At the DFT-HSE06 level, a (001) slab of tetragonal Pt₈Te (I4/mmm) (d_slab = 5.9 Å) (remark: doubtful: it includes the strain energy of another functional's geometry) shows a surface formation energy of 1.6 J/m².
At the rVV10 level, vanadium substituting for Ta in orthorhombic WTaS₄ (Pmmn) (1-in-4 replacement) shows a density of electronic states g(E) within roughly 0.4 eV on either side of the Fermi level of 0.486 states/eV per atom.
At the DFT-HSE06 level, monoclinic TlHClBr (Cm) shows a theoretical bandgap energy of 4.2 eV.
At the DFT-HSE06 level, monoclinic CdZnGe₂N₄ (Pc) shows an excess enthalpy over a mechanical mixture of Pna21 ZnGeN₂ and Pna21 CdGeN₂ of 16.30 meV/atom.
At the WC level, the (010) surface of MnCr2WO8 (Cmmm) (9.6 Å film) (remark: not the ground state) shows an electron work function of 5.5 eV.
According to MS-PBEl, trigonal Sn₂In₇ (P3̄1m) has a density of electronic states g(E) within roughly 0.4 eV on either side of the Fermi level of 0.487 states/eV per atom.
At the rev-vdW-DF2 level, a (001) slab of beta-AlLiH₄ (d_slab = 10.4 Å) (remark: doubtful: it includes the strain energy of another functional's geometry) shows a surface formation energy of 0.2 J/m².
According to DFT-HSE06, Te_{As} (site 3 of 3) in monoclinic Al₇N₂As₅ (Cm) (1-in-10 replacement) has a theoretical largest energy gap near the Fermi level of 0.216 eV and a theoretical HOMO-LUMO gap of 0.000 eV.
At the DFT-r2SCAN level, a (001) slab of scheelite-type ReNaO₄ (d_slab = 5.8 Å) shows a surface formation energy of 0.2 J/m².
At the optB86b-vdW level, Oᵢ× in trigonal SrSbAsO₆ (P312) (27-atom cell, chemical potentials of the pure elements) (remark: doubtful: it includes the strain energy of another functional's geometry) shows an energy of formation of 1.4 eV.
According to HISS, a sheet of LaTe2S has a density of electronic states g(E) within roughly 0.4 eV on either side of the Fermi level of 0.135 states/eV per atom.
According to DFT-r2SCAN, Vac_{O}× (next to 1 Fe and 1 Li) in rhombohedral Pb₂FeLiO₆ (R3) (40-atom supercell) has a density of electronic states g(E) within roughly 0.4 eV on either side of the Fermi level of 0.173 states/eV per atom, a degree of spin polarisation around EF of -42.37 %, a net spin magnetisation per cell of 8.159 Bohr magnetons and a maximum atom-resolved spin moment of 2.854 Bohr magnetons.
At the DFT-PBEsol level, V7WMo4Pd4 (I4mm) shows an incompressibility of 227 GPa.
According to DFT-PBEsol, tetragonal SnGa₃Cu₄Sr₂ (P4̄m2) has a density of electronic states g(E) within roughly 0.4 eV on either side of the Fermi level of 0.450 states/eV per atom.
According to DFT (LDA), Vac_{Sc}× (site 1 of 3) in monoclinic InSc₃Y₂N₆ (Pm) (24-atom supercell) has a net spin magnetisation per cell of 1.02 Bohr magnetons and a maximum atom-resolved spin moment of 0.258 Bohr magnetons.
At the rMS-RPBEl level, W substituting for Ta in TaRu3B (Pm-3m) (1 in 8) shows a density of electronic states g(E) within roughly 0.4 eV on either side of the Fermi level of 0.304 states/eV per atom.
According to DFT-HSE06, rhombohedral Sn₃CdSe₄ (R3̄m) has a theoretical bandgap energy of 0.0 eV.
According to SOGGA11, Te_{Se}× (site 2 of 3) in orthorhombic WTaSe₃Te (Imm2) (24-atom supercell) has a density of electronic states g(E) within roughly 0.4 eV on either side of the Fermi level of 0.460 states/eV per atom.
At the DFT-HSE06 level, monoclinic SnAlCo₄Mn₂ (C2/m) shows a magnetic moment per atom of 1.8 μB/atom.
At the MACE-MPA-0 (machine-learned potential) level, Cl_{O} (next to 1 Be) in monoclinic BeK₂O₂ (P2₁/c) (1-in-16 replacement) shows a substitution energy of 1.3 eV.
At the DFT (LDA) level, rhombohedral HgK₂Cs₂Sb₂ (R3̄m) shows a theoretical bandgap energy of 0.6 eV.
According to DFT-PBEsol, a (001) surface slab of Ni₂Ir₅Fe₂ (roughly 11 angstroms thick, using the ordered phase's crystallographic axes, outermost iron atoms replaced by ruthenium) has a magnetic moment per atom of 0.2 μB/atom.
According to DFT-HSE06, triclinic Th₂Rb₃K₅Se₈ (P1) has a cell volume per atom of 39 Å3/atom.
At the DFT-PBEsol level, tetragonal SnIn₂Au₄Sb (I4/mmm) shows a lowest zone-centre optic mode frequency (negative when imaginary) of 16.01 cm⁻¹.